DFT results

Task: estimate the DFT-r2SCAN result for MgCoSn in Pnma.
Answer: 44 component of the elastic stiffness tensor in Voigt notation 42.9 GPa, 55 component of the elastic stiffness tensor in Voigt notation 53.3 GPa and 66 component of the elastic stiffness tensor in Voigt notation 46.9 GPa

Q: What does DFT-r2SCAN give for Hf₂ZrInN in P4/mmm?
A: The Hf–N nearest-neighbor distance is 2.18 angstrom, the Zr–N nearest-neighbor distance is 2.37 angstrom and the Zr–In nearest-neighbor distance is 3.08 angstrom.

Q: What does r2SCAN+U+rVV10 shifted to the HSE06 gap give for Mg₂NiI₆ in P3̄1m?
A: The static index of refraction (electronic only) is 2.13, the high-frequency dielectric constant ε∞ is 4.53, the index of refraction at 589 nm is 2.22, the double refraction at long wavelengths is 0.054, the optical anisotropy Δn (589 nm) is 0.067 and the Abbe no. is 12.

Q: What does DFT-r2SCAN give for Rb₂B₁₀O₁₄(OH)₄·H₂O in P1̄?
A: The valence-band separation Ev1 − Ev2 is 0.01 eV.

Q: What does r2SCAN+rVV10 give for BaGd2S4 in Pnma?
A: The density of states effective mass for electrons is 0.63 m0, the effective DOS Nc (T = 300 K) is 1.3e+19 cm⁻³, the gap to the next-higher conduction band in the same spin channel is 0.23 eV, the mh* is 1.2 m0, the mdh* is 1.5 m0 and the effective DOS Nv (T = 300 K) is 4.8e+19 cm⁻³.

Q: What does r2SCAN shifted to the HSE06 gap give for RbLiU₂S₅ in I4/mcm?
A: The calculated absorption edge offset above Eg is 0.10 eV, the threshold energy for direct absorption of 10 per micrometer is 2.05 eV, the absorption coefficient at 589 nm from direct transitions is 8.1 per μm and the theoretical maximum power conversion efficiency of a 0.5 μm thick solar cell from direct absorption is 22.0 %.

Task: estimate the DFT-r2SCAN result for PdAuF₄ in C2/c.
Answer: shear modulus μ 14.0 GPa, E-modulus 36.9 GPa, negative ratio of transverse to axial strain 0.32, crystallographic density Dx 6.55 g/cm³, K 32.3 GPa and A^U 3.7

Task: estimate the DFT-r2SCAN result for MnInTiS₃ in Cmcm.
Answer: d ln μ/d ln V of the magnetic moment μ 0.37 and K 34.3 GPa

Task: estimate the r2SCAN+rVV10 result for Rb₃Pb₂NpTe₆ in C2/m.
Answer: Np–Te nearest-neighbor distance 3.05 angstrom, Pb–Te nearest-neighbor distance 3.22 angstrom and Rb–Te nearest-neighbor distance 3.60 angstrom

Q: What does DFT-r2SCAN give for SrPdSn in C2/m?
A: The CIELAB lightness L* is 77, the colour parameter a* is -1, the CIELAB b* is 11 and the CIE 1976 a,b chroma is 11.

Q: What does DFT-r2SCAN give for K₂CdNp₃O₁₂ in C2/m?
A: The density of states effective mass for electrons is 30 m0, the effective DOS Nc (T = 300 K) is 4.2e+21 cm⁻³, the gap to the next-higher conduction band in the same spin channel is 0.00 eV, the mdh* is 23 m0, the effective DOS Nv (T = 300 K) is 2.8e+21 cm⁻³ and the valence-band separation Ev1 − Ev2 within the VBM spin channel is 0.51 eV.

Task: estimate the DFT-r2SCAN result for SrAu₈Al₄ in I4/mmm.
Answer: strontium electric field gradient (Vzz) 3.97 ×10²¹ V/m², Sr quadrupolar asymmetry parameter ηQ 0.00, modulus of the strontium nuclear quadrupole coupling e²Qq/h 29.2 MHz, highest pure quadrupole resonance frequency of strontium 4.87 MHz, aluminum electric field gradient (Vzz) 0.88 ×10²¹ V/m² and Al quadrupolar asymmetry parameter ηQ 0.91

Q: What does r2SCAN+rVV10 give for Ca₂Sc₂Sb₂P in I4/mmm?
A: The absorptive part of the interband relative permittivity at 3 eV is 13 and the absorptive part of the interband relative permittivity at 5 eV is 7.5.

Task: estimate the DFT-r2SCAN result for SrMgCuSi₂ in I4̄m2.
Answer: σ_abs/V for a small spherical nanoparticle in water at λ = 400–700 nm 14 μm²/μm³ and σ_abs/V for a small spherical nanoparticle in water at λ = 700–1350 nm 9.1 μm²/μm³

Task: estimate the DFT-r2SCAN result for Cs₂(NH₃)H₂ in Cm.
Answer: V/N 21 Å³ per atom

Q: What does DFT-r2SCAN give for W₂N₃ in P3₁?
A: The W 5d electron count per atom (filled states) is 3.8, the barycentre of the filled part of the W 5d band referenced to the Fermi energy is -5.08 eV, the N 2p electron count per atom (filled states) is 4.0 and the barycentre of the filled part of the N 2p band referenced to the Fermi energy is -5.25 eV.